Calculated properties

Within r2SCAN meta-GGA, a Ga atom (bonded to 5 O; 3.29 Å from the defect) at interstitial H (charge +1; as a hydroxyl; nearest metals Zn at 2.6 Å, In at 2.6 Å, In at 2.7 Å, Ga at 3.3 Å and Ga at 3.6 Å) in low-density a-InGaZnO4 model with ρ = 4.75 g·cm⁻³ (remark: not checked against measurements; a learned potential made the glass; includes a lasting rearrangement of the glass; without the cell's charged background, about 0.2 eV higher per unit of positive charge; with the core hole its sign may differ) is found to have a Ga 1s XPS binding energy shift (initial-state approximation) referenced to the mean of all Ga sites in the defect-free film of -0.07 eV and an initial-state ΔBE(Ga 1s) vs. the same atom without the defect of 0.08 eV.